Calculated properties

At the BEEF-vdW level, Ba2La4Sb3O2 (I4/mmm, No. 139) shows a density of states within about 0.4 eV of the Fermi level of 0.470 states/eV per atom.
According to vdW-DF, Ru3Ir2 (P-6m2, No. 187) has a density of states within about 0.4 eV of the Fermi level of 0.922 states/eV per atom.
According to optPBE-vdW, a Sn-for-As substitution (SnAs) in YPt5As (P4/mmm, No. 123) (1 in 4) has a density of states within about 0.4 eV of the Fermi level of 0.260 states/eV per atom.
At the SG4 level, a Cu-for-Au substitution (CuAu) (8-fold site) in Y2Au3Zn4Al (C222, No. 21) (1 in 9) shows a density of states within about 0.4 eV of the Fermi level of 0.471 states/eV per atom.
At the BLYP level, Hf5In3 (P6_3/mcm, No. 193) shows a density of states within about 0.4 eV of the Fermi level of 0.892 states/eV per atom.
According to GGA-PBEsol, neutral interstitial N (N_i) in Sc2Ti2Sn2O (I4/mmm, No. 139) (35-atom cell) has a density of states within about 0.4 eV of the Fermi level of 0.748 states/eV per atom.
At the DFT-LDA level, bcc Hf shows a density of states within about 0.4 eV of the Fermi level of 1.904 states/eV per atom.
At the HISS level, ScTe (P6_3/mmc, No. 194) shows a density of states within about 0.4 eV of the Fermi level of 0.466 states/eV per atom.
According to GGA-PBEsol, NbCo6Al5 (Cmmm) has a density of states within about 0.4 eV of the Fermi level of 0.579 states/eV per atom, a spin polarisation near the Fermi level of 21.96 %, a shear modulus (Hill average) of 92.40 GPa, a Young's modulus (Hill average) of 239.3 GPa, a largest spin moment on one atom of 0.413 μB and a Poisson's ratio (Hill average) of 0.295.
According to r²SCAN+rVV10, a Mo-for-vanadium substitution (Mo_V) (next to 6 N) in Zr4V2C3N3 (P3m1, No. 156) (1 in 6) has a density of states within about 0.4 eV of the Fermi level of 0.337 states/eV per atom, a spin polarisation near the Fermi level of 25.72 %, a net spin moment of the cell of 2.886 μB and a largest spin moment on one atom of 1.678 μB.
At the r²SCAN+D3(BJ) level, MoPt2-type WPt2 shows a density of states within about 0.4 eV of the Fermi level of 0.489 states/eV per atom.
According to HSE06 hybrid DFT, a Ta-for-Nb substitution (TaNb) (site 3 of 4) in Nb8RuAl3C4 (Imm2, No. 44) (12.5% Ta) has a density of states within about 0.4 eV of the Fermi level of 0.296 states/eV per atom.